Calculated properties

PBEsol gives MgZn₄SeTe₄ (space group Imm2) (+2.4% [001] uniaxial strain) a min. optical phonon freq. at Γ (imag. as negative) of 35.51 1/cm. PET-OMAD-S (machine-learned potential) gives Zr₆Al₂GaC₃ (space group C2/m) (-2% equibiaxial strain in (001)) a min. optical phonon freq. at Γ (imag. as negative) of 95.68 1/cm. HSE12 predicts that TaRh (space group P4/mmm) has a min. optical phonon freq. at Γ (imag. as negative) of 139.3 1/cm. r²SCAN+rVV10 gives HfZrPtSe6 (space group P3m1) (-1% biaxial strain in the (0001) plane) a min. optical phonon freq. at Γ (imag. as negative) of 19.73 1/cm. PET-OMat-S (machine-learned potential) gives KCdP (space group P-6m2) a min. optical phonon freq. at Γ (imag. as negative) of 82.33 1/cm. r2SCAN gives Ag₂MgSnS₃Se (space group Cm) a min. optical phonon freq. at Γ (imag. as negative) of 41.75 1/cm. HSE06 predicts that Rb3SO4F (space group P-43m) has a min. optical phonon freq. at Γ (imag. as negative) of 34.90 1/cm. r2SCAN predicts that BeZn₃Te₄ (space group P-4m2) has a min. optical phonon freq. at Γ (imag. as negative) of 51.41 1/cm, an average high-frequency dielectric constant of 7.586, a n∞ (orientational average) of 2.754 and a birefringence Δn (ne − no) of 0.006. PET-MAD-S 1.6+D3(BJ) (machine-learned potential) gives Ca₂In₂S₅ (space group P-3m1) (-0.8% equibiaxial strain in (0001)) a min. optical phonon freq. at Γ (imag. as negative) of 26.84 1/cm. PBEsol gives GaAl₂BN₄ (space group I-4) a min. optical phonon freq. at Γ (imag. as negative) of 281.9 1/cm, an average high-frequency dielectric constant of 5.144, a n∞ (orientational average) of 2.268 and a birefringence Δn (ne − no) of 0.014. r2SCAN predicts that RhNi3 (space group I4/mmm) has a min. optical phonon freq. at Γ (imag. as negative) of 190.6 1/cm. HISS gives Sc₂RuPd (space group P4/mmm) a min. optical phonon freq. at Γ (imag. as negative) of 135.1 1/cm. r2SCAN gives Cu2Sb-type manganese aluminum germanide (+2% equibiaxial strain in (110)) a min. optical phonon freq. at Γ (imag. as negative) of 116.7 1/cm. PET-OMAD-S (machine-learned potential) predicts that CaZnGa2Al (space group I-4m2) (+1.5% biaxial strain in the (001) plane) has a min. optical phonon freq. at Γ (imag. as negative) of 67.67 1/cm. PBEsol predicts that hexagonal potassium antimonide has a min. optical phonon freq. at Γ (imag. as negative) of 36.90 1/cm. SevenNet-0 (machine-learned potential) predicts that SrSnCl₆ (space group Fm-3m) has a min. optical phonon freq. at Γ (imag. as negative) of -35.37 1/cm. r2SCAN gives La₂Rh₃Ge (space group R-3m) (-4.5% biaxial strain in (0001), no Poisson relaxation) a min. optical phonon freq. at Γ (imag. as negative) of 78.53 1/cm. MACE-MPA-0 (machine-learned potential) predicts that Ba₂CuAl₂ (space group R-3m) has a min. optical phonon freq. at Γ (imag. as negative) of 46.09 1/cm. PET-MAD-S 1.6 (machine-learned potential) predicts that SnSiP2 (space group I-42d) has a min. optical phonon freq. at Γ (imag. as negative) of 43.09 1/cm. HSE06 gives B1 cadmium oxide (+2.4% equibiaxial strain in (001)) a min. optical phonon freq. at Γ (imag. as negative) of 180.2 1/cm. PBEsol gives Cd₃Zn₃S₄Se₂ (space group P3m1) a min. optical phonon freq. at Γ (imag. as negative) of 27.49 1/cm. PBEsol gives Sc₃GeSe₂ (space group Immm) (+3% [100] uniaxial strain) a min. optical phonon freq. at Γ (imag. as negative) of 103.7 1/cm. HISS predicts that LaCuOTe (space group P4/nmm) (on the lattice of AcCuOTe) has a min. optical phonon freq. at Γ (imag. as negative) of 37.71 1/cm. rVV10 gives ZrHfSe2Te2 (space group P2/m) (on the lattice of ZrTiSe2Te2) a min. optical phonon freq. at Γ (imag. as negative) of 50.15 1/cm. PET-OMAD-S (machine-learned potential) predicts that Ti2Ru3PtAl2 (space group P4/mmm) has a min. optical phonon freq. at Γ (imag. as negative) of 75.92 1/cm. r²SCAN+rVV10 predicts that PbGe₂Br₆ (space group C2/m) (remark: doubtful) has a min. optical phonon freq. at Γ (imag. as negative) of -46.49 1/cm. PBEsol gives PtPdAgIn (space group Pmmm) a min. optical phonon freq. at Γ (imag. as negative) of 96.81 1/cm, a λ of 0.127 and an electron mean free path at room temperature of 28.62 nm. r2SCAN predicts that Li₃VSe₂Te₂ (space group Cmm2) has a min. optical phonon freq. at Γ (imag. as negative) of 34.38 1/cm. PBEsol gives SrSnH₆ (space group Fm-3m) a min. optical phonon freq. at Γ (imag. as negative) of -167.1 1/cm. r²SCAN+D3(BJ) gives NSe2O (space group P-1) (at 2 GPa) a min. optical phonon freq. at Γ (imag. as negative) of 44.54 1/cm. PBEsol predicts that orthorhombic cadmium stannate (sheared by +3.6% between the [001] and [010] axes) has a min. optical phonon freq. at Γ (imag. as negative) of 73.28 1/cm. r2SCAN gives wurtzite beryllium sulfide (+1% equibiaxial strain in (0001)) a min. optical phonon freq. at Γ (imag. as negative) of 166.0 1/cm, a lattice thermal conductivity at room temperature, averaged over x, y and z of 104.6 W m⁻¹ K⁻¹, a basal-plane (⊥ c) lattice thermal conductivity at room temperature of 105.3 W m⁻¹ K⁻¹, a κL along the c axis at room temperature of 103.1 W m⁻¹ K⁻¹ and an isotopically pure lattice thermal conductivity κ_pure at room temperature, averaged over x, y and z of 111.9 W m⁻¹ K⁻¹.